Calculated properties

SiO₂(101) (α-cristobalite, 4.9 single silanols/nm²), band of the Si-O stretch of O bonded to In and Si (one mode per cell) at the reacting site after the step O-SiMe3* + InMe3 → O-InMe2* + SiMe4 (earlier: SiMe3(NMe2) binds at O-H and loses NMe2 as HNMe2), 1.6 nm² cell
functional: DFT-PBEsol
remark: not checked against measurements; another conformer than in r2SCAN+rVV10; the product may have lower forms
infrared intensity per cell for polarization perpendicular to the surface: 160 km/mol